Simulation summary

Within r²SCAN, Ba3In2(PO4)4 (P21/c, No. 14) (remark: without LO-TO splitting) is found to have an ω_max(Γ) of 1117 1/cm.
Tl3Co(NO2)6 (Fm-3, No. 202) was studied in r2SCAN+U (remark: without LO-TO splitting), where its ω_max(Γ) equals 1419 1/cm.